DFT results

Crystal  Space group  System  Theory  Remark  Result
unmodified niobium (110)  -  ordered monolayer of the phosphonic acid C18H39O3P (R-PO(OH)2 → RPO3H* + ½ H2, R = octadecyl), 3.72 molecules per square nanometre, with 2 in the computational cell  BEEF-vdW on rev-vdW-DF2 geometries  not checked against measurements  reaction energy per molecule (from the uncoated surface and the gas, negative if favourable) -3.90 eV; work function of the uncoated surface 4.68 eV
second transition state in the aqueous cleavage of the B-O bond of B(OH)F-OSi(OH)3 (a cluster model of borosilicate glass) by HF with HCl  -  3 further explicit waters, etchant at 1 mol/L, its parts already together, associative path; at this point: H transfer  B3LYP-D4/C-PCM  -  B-O distance (bond to the leaving group) 1.515 Å; magnitude of the imaginary frequency 381 cm-1
4H-SiC  P63mc  Se on C's site, 4H polytype, charge +1, spin 1/2, on the hexagonal site of C, about Cs symmetry, nucleus: Si with 4 C at 1.88 to 1.90 Å, 2.68 Å from the atom with the most spin  DFT-HSE06  the isotropic part lacks core polarization  isotropic ²⁹Si hyperfine coupling a 3.78 MHz; axial ²⁹Si hyperfine coupling b (A∥ = a + 2b) -2.02 MHz
Al(C2H5)2F adsorbed on Al-terminated Ni2Al3(10-11)  -  -  rev-vdW-DF2  this method missed its lab check  adsorption energy (negative if bound) -1.89 eV; formation energy (against Al(s), CH4(g), HF(g) and H2(g)) -0.37 eV
bare β-Ga2O3(010)  -  band of the Mo-O stretch of O bonded to two Ga and Mo (mixed with the Ga-O stretch of O bonded to two Ga and Mo; skeletal bend at Ga bonded to five O; one mode per cell) at the reacting site after the step MoO2Cl2 → MoO2Cl* + Cl*, 1.4 nm² cell  rev-vdW-DF2  other bonds also changed, which the equation doesn't show; the product may have lower forms  mean length of the stretching bonds 1.950 Å
monoclinic ZrO2  P21/c  Sc on Zr's site next to Ta on Zr's site, charge +1, spin 1/2, about C1 symmetry, nucleus: O with 3 Zr at 2.06 to 2.16 Å, 2.75 Å from the atom with the most spin  DFT-HSE06  -  isotropic ¹⁷O hyperfine coupling a -5.73 MHz; axial ¹⁷O hyperfine coupling b (A∥ = a + 2b) -6.13 MHz; quadrupole coupling eQVzz/h of ¹⁷O 0.66 MHz; field-gradient asymmetry η 0.50; net spin on the atom (in its Voronoi cell) 0.034 electrons; net s spin on the atom (in its PAW sphere) 0.001 electrons
amorphous GaZnO_x (Ga/Zn = 5/1)  -  O atom (bonded to 3 Ga; 3.74 Å from the defect) at interstitial H (charge +1; as a hydroxyl; nearest metals Ga at 2.4 Å, Ga at 2.4 Å, Ga at 2.5 Å, Ga at 2.9 Å and Zn at 3.1 Å)  DFT-r2SCAN  not checked against measurements; a learned potential made the glass; without the cell's charged background, about 0.2 eV higher per unit of positive charge; with the core hole its sign may differ  initial-state O 1s binding-energy shift (relative to its element's mean in the defect-free film) 0.55 eV; initial-state O 1s binding-energy shift (relative to the same atom without the defect) 0.09 eV
reaction Hf(NH2)Cp2Cl* + H* → Hf(NH2)Cp2* + HCl* on Hf/N-terminated HfN(100)  -  -  harmonic transition-state theory on rev-vdW-DF2  this method missed its lab check on barriers; the path may rise further; the barrier may be far too high, as the path may not begin at the reactant's lowest pose; only an estimate, as no saddle converged; a reactant or product has no intact minimum  log10 of the forward rate constant in s⁻¹ (200 °C, per site at unit coverages) -28.2; log10 of the forward rate constant in s⁻¹ (300 °C, per site at unit coverages) -20.8; log10 of the forward rate constant in s⁻¹ (400 °C, per site at unit coverages) -15.7
tetragonal germanium(IV) oxide  -  complex of a H interstitial and a substitutional Si impurity at the Ge site, charge +1, Cs symmetry, local vibrational mode: the 2nd highest of 4, a bend or wag of H across its bond to O  DFT-r2SCAN  -  isotope shift of the harmonic wavenumber (D in place of the defect's H) -335.3 cm-1; harmonic H/D wavenumber ratio (D in place of the defect's H) 1.364
W(110), with half a layer of O in threefold hollows (2×1)  -  C atom (in C3H9Si; bonded to 3 H and Si; one of 3 alike) of reacted SiMe3Cl (split into C3H9Si (on O) and Cl (on W)), coverage 0.88 per nm²  PBEsol ΔSCF on r2SCAN+rVV10 geometries  not checked against measurements; other products may be lower  core-level C 1s binding-energy shift (relative to C bonded to 3 H and Si in gaseous SiMe3Cl, after adding the adsorbate-free surface's work function) -0.92 eV
a-In–Ga–Zn–O with cation ratio In:Ga:Zn = 2:1:2  -  O atom (bonded to 1 In and 3 Zn; 3.85 Å from the defect) at interstitial H (charge +1; as a hydroxyl; nearest metals Zn at 2.3 Å, Ga at 2.5 Å, Zn at 2.5 Å, In at 2.7 Å and Ga at 2.9 Å)  HSE06 on r2SCAN geometries  such values missed their lab check; a learned potential made the glass  quadrupole coupling C_Q of ¹⁷O 2.09 MHz
bare Cu2O(111)  -  C atom (bonded to O and 2 C) of intact adsorbed hexafluoroacetylacetone (enol), coverage 0.81 per nm²  r2SCAN ΔSCF on r2SCAN+rVV10 geometries  not checked against measurements; another termination may be more stable; the surface is metastable, as it has a lower form; includes a rearrangement of the slab; at best metastable, as a reacted form is lower; less sure, as electrons probably drifted into a level that the hole pulls down  core-level C 1s binding-energy shift (relative to C bonded to O and 2 C in gaseous Hhfac, 1.31, 1.36 and 1.52 Å from its heavy neighbours) -2.82 eV; final-state (screening) part of the C 1s shift (relative to C bonded to O and 2 C in gaseous Hhfac, 1.31, 1.36 and 1.52 Å from its heavy neighbours) -2.30 eV
amorphous InZnO_x (In/Zn = 1/3)  -  O atom (bonded to 2 In and 2 Zn; 3.09 Å from the defect) at an O vacancy holding one H (charge -1; as H on metal; the missing O was bonded to 1 In and 3 Zn; nearest metals In at 1.5 Å, Zn at 1.8 Å, Zn at 1.9 Å, Zn at 2.2 Å and In at 3.3 Å)  DFT-r2SCAN  such values missed their lab check; a learned potential made the glass; it may ionize in a larger cell; metals trap two of the electrons, and in HSE06 such forms are almost never as stable as charge +1  quadrupole coupling C_Q of ¹⁷O 2.82 MHz; field-gradient asymmetry η 0.82
reaction of Hf(NH₂)F₃ with NH₃ to form Hf(NH₂)₂F₂ and HF in the gas phase  -  -  r2SCAN-D4//ωB97X-D3(BJ)  the same calculation in ωB97M-V missed its lab check on transition metals' reaction enthalpies  reaction enthalpy at 298 K 116.3 kJ/mol
wurtzite aluminium nitride  -  substitutional Re impurity at the Al site, charge +4, atom: N with 1 Re at 1.83 Å and 3 Al at 2.07 to 2.08 Å, 1.8 Å from the defect  DFT-r2SCAN  -  Bader charge of N (ground state) -1.67 e; change in the Bader charge of N (from the perfect crystal) 0.73 e
amorphous InGaO_x (In/Ga = 1/1)  -  In atom (bonded to 5 O; 3.93 Å from the defect) at an O vacancy with one H 4.3 Å away (charge -1; as H on metal; the missing O was bonded to 1 In and 2 Ga; the metals nearest to the vacant site are Ga at 1.6 Å, Ga at 1.7 Å, In at 1.8 Å, Ga at 2.7 Å and Ga at 4.2 Å)  HSE06 on r2SCAN geometries  such values missed their lab check, which had only other elements; a learned potential made the glass; metals trap two of the electrons, and in HSE06 such forms are almost never as stable as charge +1; the sign means little, as η is near 1  quadrupole coupling C_Q of ¹¹⁵In 201 MHz